Simulation summary

| crystal | symmetry | system | experiment | method | remark | result |
|---|---|---|---|---|---|---|
| ZnW6SiSe6 | #174 | - | - | LAK | - | density of electronic states g(E) within roughly 0.4 eV on either side of the Fermi level 0.288 states/eV per atom |
| GaAlZr10Sb6 | #162 | - | - | PET-MAD-S 1.6 (machine-learned potential) | without LO-TO splitting | highest Γ-point phonon frequency 348 cm-1 |
| tetragonal NbNaO3 | #127 | -1% biaxial strain in the (110) plane | - | CHGNet 0.3.0 (machine-learned potential) | - | E_strain 3.071 meV atom⁻¹; ⟨σ∥⟩ (tension positive) -3.911 GPa |
| InGa3Sb4 | P3m1 | - | - | DFT-PBEsol | without LO-TO splitting | highest Γ-point phonon frequency 212 cm-1 |
| Ge2Sb2Te5 | Cm | +3.6% biaxial strain in the (100) plane | unstrained Ge2Sb2Te5 (trigonal, P-3m1): density 6.441 g/cm³ (X-ray density) | DFT-r2SCAN | - | unit-cell parameter a 13.99 Å; b-axis lattice constant 6.302 Å; unit-cell edge length c 9.936 Å; calculated density 5.705 g cm⁻³; nearest-neighbor distance averaged over all atoms 2.811 Å; minimum distance from Te to its nearest neighbors 2.710 Å |
| Mg3ZnSe4 | Cm | - | - | HSE06@PBE | - | computed bandgap energy 2.9 eV |
| Zn2NiTi | #225 | - | - | DFT-PBE | without LO-TO splitting | highest Γ-point phonon frequency 276 cm-1 |
| ZnLiC12 | #191 | +0.8% biaxial strain in the (11-20) plane | - | DFT-r2SCAN | - | density of electronic states g(E) within roughly 0.4 eV on either side of the Fermi level 0.127 states/eV per atom |
| Mo2W2S7Se | - | isolated sheet, +0.5% biaxial strain in its plane | - | GLLB-SC | - | computed bandgap energy 2.2 eV |
| Al2Cu2Ni | #160 | - | - | SevenNet-l3i5 (machine-learned potential) | - | Hill shear modulus 46.42 GPa; aggregate Young's modulus Y (VRH) 126.3 GPa; elastic stiffness c11 234.7 GPa; elastic stiffness c12 144.2 GPa; elastic stiffness c13 93.99 GPa; elastic stiffness c33 228.7 GPa |
| Fe2PtCo | Pmmm | - | - | DFT-r2SCAN | - | net magnetic moment μ 2.0 μ_B/atom |
| ZnTe2O5 | Pbcn | - | - | DFT-PBEsol | - | lowest zone-center optical phonon frequency (negative if imaginary) 34.38 cm-1 |